{"compound": "cubic intermetallic NbIrTiAl", "space_group": "#216", "method": "HISS", "remark": "not the ground state", "elastic constant C44 [GPa]": 130.0, "largest spin moment on one atom [μB]": 1.853, "Poisson's ratio (Hill average)": 0.266, "longitudinal speed of sound in a polycrystal [km/s]": 6.093, "transverse speed of sound in a polycrystal [km/s]": 3.442, "elastic Debye temperature [K]": 457.5}
{"compound": "tetragonal intermetallic BaMgPd2Zn", "space_group": "#119", "method": "PET-MAD-S 1.6 (machine-learned potential)", "elastic constant C44 [GPa]": 24.49, "Poisson's ratio (Hill average)": 0.347, "longitudinal speed of sound in a polycrystal [km/s]": 3.594, "transverse speed of sound in a polycrystal [km/s]": 1.740, "elastic Debye temperature [K]": 208.0}
{"compound": "rhombohedral titanium niobium carbide (Ti3NbC4)", "space_group": "#166", "method": "GFN1-xTB (tight binding)", "elastic constant C44 [GPa]": 159.0, "Poisson's ratio (Hill average)": 0.266, "longitudinal speed of sound in a polycrystal [km/s]": 8.544, "transverse speed of sound in a polycrystal [km/s]": 4.824, "elastic Debye temperature [K]": 757.7}
{"compound": "W2Nb3C5", "space_group": "P-6m2", "method": "MACE-MPA-0 (machine-learned potential)", "elastic constant C44 [GPa]": 102.8, "Poisson's ratio (Hill average)": 0.333, "longitudinal speed of sound in a polycrystal [km/s]": 7.164, "transverse speed of sound in a polycrystal [km/s]": 3.587, "elastic Debye temperature [K]": 537.3}